Simulation summary

- V4MnNi10 in Immm: r2SCAN E_f -0.2 eV atom⁻¹
- BaSi2As2 in P4_2mc, No. 105: r2SCAN ρ_calc 4.51 g/cc, decomposition energy ΔEd (compound minus competing phases) 3 meV/atom, cohesive energy of the solid 4.07 eV atom⁻¹
- GaAlB2O6 in C2/c, No. 15: a fit to the RPA's screening (on r2SCAN's bands) screening parameter 1.55 Å⁻¹
- CaPm2TlN in P4/mmm, No. 123: r2SCAN+rVV10 bulk elastic modulus 78 GPa
- YMo2N3 in Immm, No. 71: r2SCAN average volume per atom 11 Å3/atom
- MnFeAl2 in I4/mmm, double counting: fixed, bands: pbesol, kelvin: 600: PBEsol+DMFT at 600 K with a fixed double counting, paramagnetic PM-state E_gap (DMFT) 0.0 eV, DMFT local moment m_loc on long timescales 2.91 μ_B, equal-time local moment from DMFT 3.18 μ_B
- CuAl2SbO6 in P-1, No. 2: r2SCAN+rVV10 average volume per atom 10 Å3/atom
- InW2N5 in Cc, No. 9: r2SCAN ρ_calc 8.57 g/cc, decomposition energy ΔEd (compound minus competing phases) 230 meV/atom, cohesive energy of the solid 5.43 eV atom⁻¹
- FePd6Au in Fm-3m, (110) surface: r2SCAN surface energy 1.6 J m-2
- Mn3P2 in P4_2/nmc, No. 137: r2SCAN+rVV10 maximum magnetic moment on an individual atom 3.88 μ_B, μ_0M_s 0.00 T, energy of the lowest non-ferromagnetic order relative to the ferromagnetic state -297.4 meV per magnetic atom
- Cs4K4CrO5(N3)3F in P1: r2SCAN+rVV10 modulus of rigidity 6 GPa, modulus of elasticity 17 GPa
- TlAsO3 in P21: AFQMC on cohesion (with the RPA's size correction) cohesive energy from auxiliary-field quantum Monte Carlo 3.96 eV atom⁻¹, fraction of the cohesive energy due to electron correlation 55 %
- Na13Sn4TcO18 in C2, No. 5: r2SCAN+rVV10 average volume per atom 12 Å3/atom
- HgSe in P-3m1, No. 164: r2SCAN+D4 E_f -0.1 eV atom⁻¹ [experimental value: HgSe (α, F-43m): formation enthalpy -57.011 kJ/mol (298 K)]
- MgMn2N2 in P4_2/nmc, No. 137: r2SCAN maximum magnetic moment on an individual atom 3.27 μ_B, μ_0M_s 0.00 T, energy of the lowest non-ferromagnetic order relative to the ferromagnetic state -731 meV per magnetic atom
- BaWC2 in P1: r2SCAN+rVV10 (remark: the magnetic order is undecided) maximum magnetic moment on an individual atom 0.08 μ_B, μ_0M_s 0.01 T, abs(P(EF)) 3 %
- MgZn4Te4Se in R3m: HSE06+D3 net spin moment 0.0 μ_B/atom
- Ag22Cd14Zn8S9 in Amm2, No. 38: r2SCAN+rVV10 net spin moment 0.0 μ_B/atom
- Ba4Mo2TcO12 in R-3m, No. 166: HSE06 calculated electronic band gap 2.2 eV
- Y2ScNi2Bi5 in I-42d, No. 122: r2SCAN+rVV10 E_f -0.4 eV atom⁻¹
- In2SnO2 in I4/mmm, No. 139: r2SCAN+rVV10 E_f -1.2 eV atom⁻¹
- Sb2O3 in Pnma, no spin: r2SCAN+rVV10 ρ_calc 5.61 g/cc, cohesive energy of the solid 4.26 eV atom⁻¹ [experimental value: Sb2O3 (phase not stated): density 5.67 g/cm³ (printed as specific gravity), cohesive energy 4.14 eV per atom (heats of formation)]
- YCrMoN4 in Pmmn, No. 59: r2SCAN E_f -0.9 eV atom⁻¹
- Ti3CrSn8 in C2, No. 5: r2SCAN ρ_calc 7.21 g/cc, decomposition energy ΔEd (compound minus competing phases) 68 meV/atom, cohesive energy of the solid 3.76 eV atom⁻¹, density of states at the Fermi level 0.63 per eV per atom
- ZnNi3O4 in Pm-3m, No. 221: r2SCAN+U ρ_calc 6.83 g/cc, decomposition energy ΔEd (compound minus competing phases) 28 meV/atom
- (100) half-Heusler MgNiSb surface in F-43m, No. 216, NM calculation: r2SCAN surface energy 1.2 J m-2
- LaBi2ScO6 in P2_1, No. 4: r2SCAN+rVV10 calculated minimum direct band gap 2.81 eV
- Ti2VSiP5 in Pnma, No. 62: r2SCAN+rVV10 decomposition energy ΔEd (compound minus competing phases) 47 meV/atom, density of states at the Fermi level 0.17 per eV per atom
- Cu2MgSiTe4 in Pnma, No. 62: r2SCAN+rVV10 E_f -0.3 eV atom⁻¹
- Cu2RhTiO6 in R-3m: r2SCAN ρ_calc 6.10 g/cc, decomposition energy ΔEd (compound minus competing phases) 210 meV/atom, cohesive energy of the solid 4.88 eV atom⁻¹, density of states at the Fermi level 0.18 per eV per atom
- NiGaMoO4 in Imma, No. 74: r2SCAN+U bulk elastic modulus 199 GPa
- MgZrS3 in R-3, No. 148: G0W0 with spin-orbit coupling calculated electronic band gap 2.7 eV